DFT results

Formula; Symmetry; System; Functional; Result
Ca3RhC4; Immm; start: r²SCAN; G0W0@r2SCAN; "lifetime of electrons at 2 eV by G0W0 2.72 fs; inelastic mean free path of electrons at 2 eV by G0W0 0.8 nm; lifetime of holes at 2 eV by G0W0 4.3 fs; inelastic mean free path of holes at 2 eV by G0W0 1.3 nm; inelastic mean free path of electrons at 5 eV by G0W0 0.5 nm"
C15 CaPt2; Fd-3m; -; G0W0@r2SCAN; "lifetime of electrons at 2 eV by G0W0 7.3 fs; inelastic mean free path of electrons at 2 eV by G0W0 3.5 nm; inelastic mean free path of electrons at 5 eV by G0W0 1.07 nm; lifetime of holes at 2 eV by G0W0 6.6 fs; inelastic mean free path of holes at 2 eV by G0W0 1.9 nm"
Ti5Se4; I4/m; -; G0W0@r2SCAN; "lifetime of electrons at 2 eV by G0W0 3.9 fs; inelastic mean free path of electrons at 2 eV by G0W0 0.4 nm; inelastic mean free path of electrons at 5 eV by G0W0 0.4 nm; lifetime of holes at 2 eV by G0W0 4.0 fs; inelastic mean free path of holes at 2 eV by G0W0 0.8 nm"
orthorhombic Pd2Se3; Pbcn; -; G0W0@r2SCAN; "lifetime of electrons at 2 eV by G0W0 2.6 fs; inelastic mean free path of electrons at 2 eV by G0W0 0.6 nm; inelastic mean free path of electrons at 5 eV by G0W0 1.1 nm; lifetime of holes at 2 eV by G0W0 5.8 fs; inelastic mean free path of holes at 2 eV by G0W0 1.1 nm"
SrAgGe; P-6m2; -; G0W0@r2SCAN; "lifetime of electrons at 2 eV by G0W0 8.0 fs; inelastic mean free path of electrons at 2 eV by G0W0 4.6 nm; inelastic mean free path of electrons at 5 eV by G0W0 1.2 nm; lifetime of holes at 2 eV by G0W0 2.5 fs; inelastic mean free path of holes at 2 eV by G0W0 1.8 nm"
NbNi5Cu2; I4/mmm; -; G0W0@r2SCAN; "lifetime of electrons at 2 eV by G0W0 7.4 fs; inelastic mean free path of electrons at 2 eV by G0W0 2.8 nm; inelastic mean free path of electrons at 5 eV by G0W0 1.4 nm; lifetime of holes at 2 eV by G0W0 2.9 fs; inelastic mean free path of holes at 2 eV by G0W0 0.4 nm"
monoclinic Lu2NiSn2; C2/m; -; G0W0@r2SCAN; "lifetime of electrons at 2 eV by G0W0 5.9 fs; inelastic mean free path of electrons at 2 eV by G0W0 2.0 nm; inelastic mean free path of electrons at 5 eV by G0W0 0.6 nm; lifetime of holes at 2 eV by G0W0 5.2 fs; inelastic mean free path of holes at 2 eV by G0W0 0.5 nm"
hexagonal Hf2GaN; P63/mmc; -; G0W0@r2SCAN; "lifetime of electrons at 2 eV by G0W0 8.6 fs; inelastic mean free path of electrons at 2 eV by G0W0 4.0 nm; inelastic mean free path of electrons at 5 eV by G0W0 0.8 nm; lifetime of holes at 2 eV by G0W0 9.3 fs; inelastic mean free path of holes at 2 eV by G0W0 2.77 nm"
orthorhombic RbNbSe3; Cmc21; -; G0W0@r2SCAN; "lifetime of electrons at 2 eV by G0W0 4.1 fs; inelastic mean free path of electrons at 2 eV by G0W0 1.0 nm; inelastic mean free path of electrons at 5 eV by G0W0 1.5 nm; lifetime of holes at 2 eV by G0W0 4.4 fs; inelastic mean free path of holes at 2 eV by G0W0 1.2 nm"
orthorhombic ScZr2Ni; Cmcm; -; G0W0@r2SCAN; "lifetime of electrons at 2 eV by G0W0 4.2 fs; inelastic mean free path of electrons at 2 eV by G0W0 0.7 nm; inelastic mean free path of electrons at 5 eV by G0W0 0.3 nm; lifetime of holes at 2 eV by G0W0 5.0 fs; inelastic mean free path of holes at 2 eV by G0W0 0.8 nm"
tetragonal KCu6P2; P4/mmm; -; G0W0@r2SCAN; "lifetime of electrons at 2 eV by G0W0 6.7 fs; inelastic mean free path of electrons at 2 eV by G0W0 5.3 nm; inelastic mean free path of electrons at 5 eV by G0W0 1.8 nm; lifetime of holes at 2 eV by G0W0 7.8 fs; inelastic mean free path of holes at 2 eV by G0W0 0.7 nm"
cubic dititanium carbide (Ti2C); Fd-3m; -; G0W0@r2SCAN; "lifetime of electrons at 2 eV by G0W0 4.3 fs; inelastic mean free path of electrons at 2 eV by G0W0 1.0 nm; inelastic mean free path of electrons at 5 eV by G0W0 0.3 nm; lifetime of holes at 2 eV by G0W0 3.8 fs; inelastic mean free path of holes at 2 eV by G0W0 0.6 nm"
rhombohedral Li3AgGe; R3m; -; G0W0@r2SCAN; "lifetime of electrons at 2 eV by G0W0 6.3 fs; inelastic mean free path of electrons at 2 eV by G0W0 4.7 nm; inelastic mean free path of electrons at 5 eV by G0W0 1.7 nm; lifetime of holes at 2 eV by G0W0 4.5 fs; inelastic mean free path of holes at 2 eV by G0W0 2.8 nm"
trigonal Co2Ga3; P-3m1; -; G0W0@r2SCAN; "lifetime of electrons at 2 eV by G0W0 5.0 fs; inelastic mean free path of electrons at 2 eV by G0W0 3.6 nm; inelastic mean free path of electrons at 5 eV by G0W0 2.35 nm; lifetime of holes at 2 eV by G0W0 1.8 fs; inelastic mean free path of holes at 2 eV by G0W0 0.3 nm"
trigonal Sc3Cu2Ga; P-3m1; -; G0W0@r2SCAN; "lifetime of electrons at 2 eV by G0W0 3.8 fs; inelastic mean free path of electrons at 2 eV by G0W0 1.06 nm; inelastic mean free path of electrons at 5 eV by G0W0 0.3 nm; lifetime of holes at 2 eV by G0W0 3.7 fs; inelastic mean free path of holes at 2 eV by G0W0 2.1 nm"
rhombohedral HfTa3C4; R-3m; -; G0W0@r2SCAN; "lifetime of electrons at 2 eV by G0W0 10.7 fs; inelastic mean free path of electrons at 2 eV by G0W0 7.5 nm; inelastic mean free path of electrons at 5 eV by G0W0 1.63 nm; lifetime of holes at 2 eV by G0W0 16.5 fs; inelastic mean free path of holes at 2 eV by G0W0 11.4 nm"